According to DFT-HSE06, orthorhombic Lu₂TiO₅ (space group No. 63) has a formation energy per atom of -3.48 eV/atom.
At the DFT-HSE06 level, orthorhombic Mg₂AsN₃ (space group No. 36) shows a formation energy per atom of -0.54 eV/atom.
At the DFT-r2SCAN level, tetragonal La₂Sc₂O (space group No. 123) shows a formation energy per atom of -1.28 eV/atom.
According to DFT-r2SCAN, tetragonal RbBa₄Nb₁₃O₂₂ (space group No. 107) has a formation energy per atom of -2.69 eV/atom.
According to r2SCAN+rVV10, orthorhombic Na₂CdSe₂ (space group No. 72) has a formation energy per atom of -1.04 eV/atom.
According to DFT-r2SCAN, MnAs2 (space group Pa-3) has a formation energy per atom of -0.25 eV/atom.
According to DFT-r2SCAN, Hg4B6O13 (space group I-43m) has a formation energy per atom of -1.77 eV/atom.
At the r2SCAN+U level, triclinic MnFe₂Sb₂(PO₄)₅(SO₄) (space group No. 1) shows a formation energy per atom of -2.08 eV/atom.